Computed values

* tetragonal CaCuAs [I4_1md], neutral antisite arsenic on the copper sublattice, 30 atoms/cell: hybrid DFT (HSE06) electronic density of states near the Fermi level (within about 0.4 eV) 0.106 states/eV per atom
* chalcopyrite zinc tin phosphide [I-42d], selenium replacing tin, 1 of 10 replaced: hybrid DFT (HSE06) (remark: doubtful: it includes the strain energy of another functional's geometry) substitution energy 2.81 eV
* LiH3O2 [C2/m], neutral H vacancy (site 1 of 2), 48-atom cell: TM total magnetic moment per cell 1 Bohr magnetons, largest on-site spin moment 0.525 Bohr magnetons
* rhombohedral HgGa4P4Se [R3m]: TM (remark: doubtful: it includes the strain energy of another functional's geometry) formation enthalpy -0.30 eV/atom
* BaAuO2 [C2/m], (110) surface, 14.7 Å film: DFT (PBEsol) γ_surf 1.02 J/m2
* monoclinic MgZrTiO5 [Cm], neutral zirconium-site vacancy (site 2 of 2), 48 atoms/cell: MS1 total magnetic moment per cell 4 Bohr magnetons, largest on-site spin moment 0.620 Bohr magnetons
* HfZrTi2Te6 [Pm]: SOGGA electronic density of states near the Fermi level (within about 0.4 eV) 0.665 states/eV per atom, E_mix (ref. ZrTiTe3 and HfTiTe3, both P21/m) 0.080 meV/atom
* orthorhombic strontium zirconate [Pnma], magnesium replacing strontium, 1 of 8 replaced: DFT (r2SCAN) lattice parameter a 5.843 Å, cell length b 8.194 Å, unit cell dimension c 5.738 Å, average bond length at the dopant site (8 nearest neighbors) 2.524 Å, ΔV/V (per-atom volumes) -1.074 %
* Sc8As4SbPSe2 [C2/m]: PET-MAD-S 1.6 (machine-learned potential) polycrystalline shear modulus in the Voigt-Reuss-Hill approximation 56.60 GPa, Young's modulus (Voigt–Reuss–Hill average) 138.0 GPa, Γ-point frequency of the computational cell's topmost phonon branch 287.7 cm-1, E_mix (ref. Sc4As2PSe and Sc4As2SbSe, both P2/m) 9.185 meV/atom, polycrystalline Poisson's ratio ν (Hill average) 0.219, speed of sound (longitudinal, polycrystalline) 5.718 km/s
* orthorhombic LaYAuSi3 [Fmmm], cadmium replacing gold, 1 of 4 replaced: DFT (r2SCAN) lattice parameter a 8.248 Å, cell length b 8.658 Å, unit cell dimension c 14.35 Å, average bond length at the dopant site (3 nearest neighbors) 2.476 Å, ΔV/V (per-atom volumes) 0.780 %
* Al4P2AsSb [P3m1], (11-20) surface, 10.0 Å film: MACE-MPA-0 (machine-learned potential) γ_surf 0.54 J/m2
* hexagonal UPt2Sn [P6_3/mmc], gallium replacing tin, 1 of 8 replaced: rVV10 (remark: doubtful) substitution energy 0.01 eV